First-principles data

Ti8N7 in Fm-3m; r²SCAN; shear modulus μ 153 GPa; E 385 GPa